Within r2SCAN+rVV10, the reaction La-O + CH3OH → La-OCH3 + H-O of one molecule with one La-O bond in amorphous LaAlO3 (at one 2.33 Å bond picked as typical, with the attacked La bonded to 7 O, and the leaving O to 1 Al and 2 La at angles of 98° and 131° to the bond, with the molecule beside it, before it reacts) (remark: a learned potential made the glass; other bonds change too) is found to have a distance of the departing oxygen atom from the attacked lanthanum atom of 2.39 angstrom, a distance between the attacked La and the O of the molecule of 2.77 angstrom, a distance between the O of the molecule and the transferred H of 1.08 angstrom and an O···H distance (leaving atom to transferred atom) of 2.87 angstrom.
Within r2SCAN+rVV10, the reaction La-O + CH3OH → La-OCH3 + H-O of one molecule with one La-O bond in amorphous La2Si2O7 (at one 2.74 Å bond picked as typical, with the attacked La bonded to 7 O, and the leaving O to 4 La at angles of 94°, 105° and 133° to the bond, in the product) (remark: a learned potential made the glass; other bonds change too) is found to have a distance of the departing oxygen atom from the attacked lanthanum atom of 4.65 angstrom, a distance between the attacked La and the O of the molecule of 2.40 angstrom, a distance between the O of the molecule and the transferred H of 3.54 angstrom and an O···H distance (leaving atom to transferred atom) of 0.99 angstrom.